First-principles data

## Si42C10O64 model of amorphous silicon oxycarbide containing 9 at.% carbon and no hydrogen, one Ne atom, at one supercell's bottleneck, ringed by 10 Si, 1 C and 9 O atoms and centred 2.34 Å from the nearest atom of the empty host, with a closest Ne–O contact of 2.43 Å
rev-vdW-DF2 on r2SCAN+rVV10 geometries results
remark: not checked against measurements; the glass is a bond-switching model
energy barrier for permeation from the gas phase to the highest saddle point on the most favourable path through the glass: 0.30 eV
percolation barrier for diffusion through the glass, measured from the deepest site: 0.41 eV

## Si27C18O45H54 model of organosilicate glass (SiCOH) with a methyl-to-silicon ratio of 2:3, one Kr atom, one amorphous cell, at the diffusion path's bottleneck, nearest atom 2.53 Å from its center in the gas-free matrix, minimum penetrant–matrix distance Kr–H 2.77 Å
r2SCAN on r2SCAN+rVV10 geometries results
remark: not checked against measurements; the glass is a bond-switching model
energy barrier for permeation from the gas phase to the highest saddle point on the most favourable path through the glass: 0.44 eV
percolation barrier for diffusion through the glass, measured from the deepest site: 0.48 eV

## P2O5-SiO2 glass with an atomic ratio Si:P of 8:1 (model composition Si32P4O74), one H2O molecule, bottleneck geometry for a single cell: centre to nearest atom of the empty glass 1.46 Å, ring composition 8 Si and 8 O, shortest guest–glass separation H···O 1.56 Å
rev-vdW-DF2 on r2SCAN+rVV10 geometries results
remark: not checked against measurements; the glass is a bond-switching model; a lower path may be missing
energy barrier for permeation from the gas phase to the highest saddle point on the most favourable path through the glass: 0.27 eV
percolation barrier for diffusion through the glass, measured from the deepest site: 0.77 eV

## OSG (SiCOH) with one methyl group per Si atom (modeled as Si22C22O33H66), one CH4 molecule, one amorphous cell, at the diffusion path's bottleneck, nearest atom 1.79 Å from its center in the gas-free matrix, minimum penetrant–matrix distance H–O 2.25 Å
r2SCAN+rVV10 results
remark: not checked against measurements; the glass is a bond-switching model; one of the path's saddles is unconfirmed, so the barrier may be too low; a lower path may be missing
energy barrier for permeation from the gas phase to the highest saddle point on the most favourable path through the glass: 0.30 eV
percolation barrier for diffusion through the glass, measured from the deepest site: 0.59 eV
zero-point contribution to the permeation barrier: 0.08 eV

## HfO2 in the amorphous state, one He atom
PBE0-D3(BJ) on r2SCAN+rVV10 geometries results
remark: not checked against measurements; a learned potential made the glass; in some cells the top is approximate, as no saddle converged
median activation energy of permeability for 5 model cells (peak of the lowest-barrier path across the glass, gas-phase reference): 1.85 eV
median of E_TS − E_min for diffusion over 5 cells (TS: highest point of the easiest path through the glass, min: lowest-energy site): 1.58 eV

## methyl-terminated OSG (SiCOH) with Me/Si ≈ 0.33 (Si30C10O55H30 cell), one H2O molecule, one amorphous cell, at the diffusion path's bottleneck, nearest atom 1.13 Å from its center in the gas-free matrix, minimum penetrant–matrix distance H–O 1.84 Å
r2SCAN+rVV10 results
remark: not checked against measurements; the glass is a bond-switching model
energy barrier for permeation from the gas phase to the highest saddle point on the most favourable path through the glass: 0.08 eV
percolation barrier for diffusion through the glass, measured from the deepest site: 0.55 eV
zero-point contribution to the permeation barrier: 0.09 eV

## AlN in the amorphous state, one Ne atom, at the bottleneck of one cell, in a ring of 4 Al and 4 N atoms, centered 1.68 Å from the nearest atom of the unperturbed glass, shortest contact Ne–Al 2.04 Å
rev-vdW-DF2 on r2SCAN+rVV10 geometries results
remark: not checked against measurements; a learned potential made the glass; bonds of the glass change
energy barrier for permeation from the gas phase to the highest saddle point on the most favourable path through the glass: 3.92 eV
percolation barrier for diffusion through the glass, measured from the deepest site: 2.60 eV

## Si30B8O72 model of borosilicate glass with four B for every 15 Si, one Ar atom, at the diffusion bottleneck of one model cell, within a ring of 7 silicon, 3 boron and 10 oxygen atoms, centred 2.34 Å from the nearest atom of the undistorted glass, with a closest contact of 2.71 Å between Ar and B
r2SCAN on r2SCAN+rVV10 geometries results
remark: not checked against measurements; the glass is a bond-switching model
energy barrier for permeation from the gas phase to the highest saddle point on the most favourable path through the glass: 0.65 eV
percolation barrier for diffusion through the glass, measured from the deepest site: 0.76 eV

## low-density amorphous SiO2, one Cl2 molecule
rev-vdW-DF2 on r2SCAN+rVV10 geometries results
remark: not checked against measurements; the glass is a bond-switching model
median activation energy of permeability for 5 model cells (peak of the lowest-barrier path across the glass, gas-phase reference): -0.02 eV
median of E_TS − E_min for diffusion over 5 cells (TS: highest point of the easiest path through the glass, min: lowest-energy site): 0.44 eV

## Si4O5N2 in the amorphous state, one Ar atom, at one supercell's bottleneck, ringed by 7 Si, 3 N and 4 O atoms and centred 2.16 Å from the nearest atom of the empty host, with a closest Ar–O contact of 2.50 Å
rev-vdW-DF2 on r2SCAN+rVV10 geometries results
remark: not checked against measurements; a learned potential made the glass
energy barrier for permeation from the gas phase to the highest saddle point on the most favourable path through the glass: 2.53 eV
percolation barrier for diffusion through the glass, measured from the deepest site: 2.46 eV

## Si2N2O in the amorphous state, one He atom, at one supercell's bottleneck, ringed by 6 Si, 4 N and 2 O atoms and centred 1.88 Å from the nearest atom of the empty host, with a closest He–O contact of 2.02 Å
r2SCAN+rVV10 results
remark: not checked against measurements; a learned potential made the glass
energy barrier for permeation from the gas phase to the highest saddle point on the most favourable path through the glass: 1.17 eV
percolation barrier for diffusion through the glass, measured from the deepest site: 1.20 eV
zero-point contribution to the permeation barrier: 0.08 eV

## SiBCN glass (H atomic fraction 8%, model stoichiometry Si28B24N54C8H10), one Ar atom, bottleneck in one cell, ring of 3 Si + 4 B + 1 C + 6 N, center 1.37 Å from the closest atom of the pristine glass, closest contact d(Ar–H) = 2.17 Å
rev-vdW-DF2 on r2SCAN+rVV10 geometries results
remark: not checked against measurements; the glass is a bond-switching model
energy barrier for permeation from the gas phase to the highest saddle point on the most favourable path through the glass: 2.51 eV
percolation barrier for diffusion through the glass, measured from the deepest site: 2.85 eV

## CH2-bridged OSG (SiCOH) with CH2 at 25% of the bridging sites (modeled as Si32C16O48H32), one N2 molecule, at the bottleneck of one simulation cell, in a ring of 9 Si, 3 C and 6 O atoms, centered 0.67 Å from the nearest atom of the unperturbed glass, shortest contact N–H 2.25 Å
r2SCAN+rVV10 results
remark: not checked against measurements; the glass is a bond-switching model
energy barrier for permeation from the gas phase to the highest saddle point on the most favourable path through the glass: 1.06 eV
percolation barrier for diffusion through the glass, measured from the deepest site: 1.33 eV
zero-point contribution to the permeation barrier: 0.05 eV

## amorphous Ta2O5, one H2O molecule, at one cell's bottleneck, in a ring of 7 Ta and 7 O atoms, centred 1.98 Å from the nearest atom of the undisturbed glass, closest contact H to O 1.80 Å
r2SCAN on r2SCAN+rVV10 geometries results
remark: not checked against measurements; a learned potential made the glass; bonds of the glass change; for the intact gas, which may also react with the glass; one of the path's saddles is unconfirmed, so the barrier may be too low; a lower path may be missing
energy barrier for permeation from the gas phase to the highest saddle point on the most favourable path through the glass: 1.20 eV
percolation barrier for diffusion through the glass, measured from the deepest site: 2.02 eV

## HfSiO4 in the amorphous state, one He atom, at one supercell's bottleneck, ringed by 2 Hf, 3 Si and 5 O atoms and centred 2.28 Å from the nearest atom of the empty host, with a closest He–O contact of 2.39 Å
rev-vdW-DF2 on r2SCAN+rVV10 geometries results
remark: not checked against measurements; a learned potential made the glass
energy barrier for permeation from the gas phase to the highest saddle point on the most favourable path through the glass: 0.30 eV
percolation barrier for diffusion through the glass, measured from the deepest site: 0.36 eV

## ZrO2 in the amorphous state, one He atom, bottleneck geometry for a single cell: centre to nearest atom of the empty glass 1.29 Å, ring composition 3 Zr and 3 O, shortest guest–glass separation He···O 1.98 Å
rev-vdW-DF2 on r2SCAN+rVV10 geometries results
remark: not checked against measurements; a learned potential made the glass; bonds of the glass change
energy barrier for permeation from the gas phase to the highest saddle point on the most favourable path through the glass: 2.32 eV
percolation barrier for diffusion through the glass, measured from the deepest site: 2.12 eV

## Si3N4 in the amorphous state, one H2 molecule, one amorphous cell, at the diffusion path's bottleneck, nearest atom 1.76 Å from its center in the gas-free matrix, minimum penetrant–matrix distance H–N 1.89 Å
rev-vdW-DF2 on r2SCAN+rVV10 geometries results
remark: not checked against measurements; a learned potential made the glass; for the intact gas, which may also react with the glass; the gas reacts beyond the saddle
energy barrier for permeation from the gas phase to the highest saddle point on the most favourable path through the glass: 2.72 eV
percolation barrier for diffusion through the glass, measured from the deepest site: 2.67 eV

## sp²-bonded amorphous BN, one Xe atom, bottleneck geometry for a single cell: centre to nearest atom of the empty glass 0.94 Å, ring composition 7 B and 7 N, shortest guest–glass separation Xe···N 2.58 Å
rev-vdW-DF2 on r2SCAN+rVV10 geometries results
remark: not checked against measurements; the glass is a bond-switching model; bonds of the glass change
energy barrier for permeation from the gas phase to the highest saddle point on the most favourable path through the glass: 6.99 eV
percolation barrier for diffusion through the glass, measured from the deepest site: 7.40 eV

## SiOCN glass (H atomic fraction 11%, model stoichiometry Si40O40N18C10H14), one Ar atom, at the bottleneck of one simulation cell, in a ring of 9 Si, 6 N and 3 O atoms, centered 1.59 Å from the nearest atom of the unperturbed glass, shortest contact Ar–H 2.31 Å
r2SCAN on r2SCAN+rVV10 geometries results
remark: not checked against measurements; the glass is a bond-switching model
energy barrier for permeation from the gas phase to the highest saddle point on the most favourable path through the glass: 1.26 eV
percolation barrier for diffusion through the glass, measured from the deepest site: 1.35 eV

## a-SiCN:H with 39 at.% H (modeled as Si36N22C28H54), one NO molecule, one amorphous cell, at the diffusion path's bottleneck, nearest atom 2.06 Å from its center in the gas-free matrix, minimum penetrant–matrix distance N–H 2.21 Å
r2SCAN on r2SCAN+rVV10 geometries results
remark: not checked against measurements; the glass is a bond-switching model; the search can miss sites where the gas takes an electron or reacts; the barrier is only a lower bound for its path; the top is approximate, as no saddle converged
energy barrier for permeation from the gas phase to the highest saddle point on the most favourable path through the glass: 0.14 eV
percolation barrier for diffusion through the glass, measured from the deepest site: 0.26 eV

## BPSG dielectric containing three boron and two phosphorus atoms per 14 silicon atoms (represented by Si28B6P4O75), one He atom, migration bottleneck in a single cell, within a ring of 4 Si, 1 B, 2 P and 7 O, nearest atom of the unperturbed glass 2.03 Å from the center, He–O the shortest contact at 2.33 Å
r2SCAN+rVV10 results
remark: not checked against measurements; the glass is a bond-switching model
energy barrier for permeation from the gas phase to the highest saddle point on the most favourable path through the glass: 0.34 eV
percolation barrier for diffusion through the glass, measured from the deepest site: 0.38 eV
zero-point contribution to the permeation barrier: 0.05 eV

## amorphous Si36F8O68 representing fluorosilicate glass (SiOF) with 7 at.% F, one N2 molecule, in a ring of 9 Si and 9 O atoms at the bottleneck of a single cell, with a closest contact of 2.48 Å (N–F), centered 1.68 Å from the nearest atom in the unperturbed amorphous structure
r2SCAN+rVV10 results
remark: not checked against measurements; the glass is a bond-switching model
energy barrier for permeation from the gas phase to the highest saddle point on the most favourable path through the glass: 0.91 eV
percolation barrier for diffusion through the glass, measured from the deepest site: 1.20 eV
zero-point contribution to the permeation barrier: 0.05 eV

## hydrogenated amorphous silicon carbide (a-SiC:H, 42 at.% H, Si40C44H60 cell), one CH4 molecule, single-cell bottleneck, center-to-nearest-atom distance 1.52 Å in the pristine glass, closest gas–glass approach 1.77 Å between H and H
PBE0-D3(BJ) on r2SCAN+rVV10 geometries results
remark: not checked against measurements; the glass is a bond-switching model; a lower path may be missing
energy barrier for permeation from the gas phase to the highest saddle point on the most favourable path through the glass: 1.26 eV
percolation barrier for diffusion through the glass, measured from the deepest site: 1.43 eV

## hydrogenated amorphous silicon nitride (SiN:H) with 20% H (modelled as Si44N62H26), one Kr atom, at one cell's bottleneck, in a ring of 7 Si and 7 N atoms, centred 1.42 Å from the nearest atom of the undisturbed glass, closest contact Kr to H 2.19 Å
rev-vdW-DF2 on r2SCAN+rVV10 geometries results
remark: not checked against measurements; the glass is a bond-switching model; bonds of the glass change
energy barrier for permeation from the gas phase to the highest saddle point on the most favourable path through the glass: 4.58 eV
percolation barrier for diffusion through the glass, measured from the deepest site: 4.04 eV

## amorphous Nb2O5, one He atom, at one cell's bottleneck, in a ring of 6 Nb and 6 O atoms, centred 2.08 Å from the nearest atom of the undisturbed glass, closest contact He to O 2.35 Å
rev-vdW-DF2 on r2SCAN+rVV10 geometries results
remark: not checked against measurements; a learned potential made the glass
energy barrier for permeation from the gas phase to the highest saddle point on the most favourable path through the glass: 0.20 eV
percolation barrier for diffusion through the glass, measured from the deepest site: 0.26 eV

## hydrogenated amorphous carbon (a-C:H, 36 at.% H, C96H54 cell), one NO molecule, one amorphous cell, at the diffusion path's bottleneck, nearest atom 1.7 Å from its center in the gas-free matrix, minimum penetrant–matrix distance N–H 1.81 Å
rev-vdW-DF2 on r2SCAN+rVV10 geometries results
remark: not checked against measurements; the glass is a bond-switching model; the search can miss sites where the gas takes an electron or reacts
energy barrier for permeation from the gas phase to the highest saddle point on the most favourable path through the glass: 0.83 eV
percolation barrier for diffusion through the glass, measured from the deepest site: 1.29 eV